Simulation summary

formula	symmetry	case	method	result
Na2Te	Fm-3m	temperature: 300	Boltzmann equation in the hybrid HSE06	average fractional linewidth Γ/ω at T = 300 K from the HSE06 phonon BTE 2.45 %
AlMoO3	C2/c	temperature: 300	Boltzmann equation in the hybrid HSE06	average fractional linewidth Γ/ω at T = 300 K from the HSE06 phonon BTE 0.70 %; coherence fraction κC/κL at 300 K (HSE06, BTE) 1.64 %